Calculations on SnPd2Ca in Pmmn, #59 with r2SCAN-L (remark: doubtful: it includes the strain energy of another functional's geometry) yield a formation energy of -0.70 eV per atom.
Calculations on iridium on a lattice site (Ir_Sn) in alpha-tin in Fd-3m, #227 (sublattice concentration 1/32) with r²SCAN yield a density of states within about 0.4 eV of the Fermi energy of 0.203 states/eV per atom.
Calculations on the (010) surface of Sr3SSe2 in Immm (12.3 Å film) with v2-sregTM yield an ionisation energy of 4.66 eV.
Calculations on the (11-20) surface of AuPd2V in R3m, #160 (slab thickness = 5.5 Å) with GGA-PBEsol yield a specific surface energy of 1.80 J/m².
Calculations on Sn4CuNi in P4/mmm, #123 with WC yield a density of states within about 0.4 eV of the Fermi energy of 0.414 states/eV per atom.
With HSE, we obtain for a neutral germanium-on-tin antisite (Ge_Sn) in SnGe11 in R3, #146 (supercell of 48 atoms, under tin-rich conditions) (remark: doubtful: it includes the strain energy of another functional's geometry) a ΔE_f of -0.23 eV.
Calculations on the (001) surface of PbBa2 in Pnma, #62 (slab thickness = 21.2 Å) with r²SCAN yield a work function Φ of 2.76 eV.
With PET-OMat-S (machine-learned potential), we obtain for the (001) surface of EuIrSn2 in Cmcm (7.5 Å film) a specific surface energy of 0.87 J/m².
With LDA, we obtain for a titanium dopant on a cobalt site (Ti_Co) in delafossite CoPdO2 (sublattice concentration 1/7) (remark: doubtful: it includes the strain energy of another functional's geometry) a ΔE_sub of -4.68 eV.
With PET-MAD-S 1.6 (machine-learned potential), we obtain for KTlSe2 in I4/mcm a formation energy of -0.83 eV per atom.
With r²SCAN, we obtain for a carbon dopant on a sulfur site (C_S) (3-fold site) in Al5S8 in F-43m, #216 (sublattice concentration 1/32) a unit-cell parameter a of 10.03 Å, a mean distance between the dopant and its 3 nearest neighbours of 1.821 Å and a relative change in volume per atom of 4.322 %.
Calculations on Rh3Ir5 in Cmmm, #65 with SG4 yield a density of states within about 0.4 eV of the Fermi energy of 1.099 states/eV per atom.
Calculations on the neutral barium self-interstitial (Ba_i) in NiBa3N2O in P4/mmm, #123 (28-atom simulation cell) with LC-ωPBE yield a calculated largest E_g near the Fermi energy of 5.548 eV, a calculated energy of the lowest unoccupied state relative to the highest occupied state of 5.548 eV, a cell spin magnetic moment of 6 μB and a largest local spin magnetic moment μ_spin of 1.229 μB.
With GGA-PBEsol, we obtain for Sb substituting for Ge (site 1 of 5) in Ge5Si7 in Pm (1 in 10) a ΔE_sub of 0.95 eV.
With SCAN0, we obtain for GaAlCaBa2P4 in Cm, #8 a calculated VBM–CBM gap of 1.85 eV.
With GGA-PBEsol, we obtain for Al3CuLiNiZr3 in P-62c, #190 a formation energy of -0.40 eV per atom.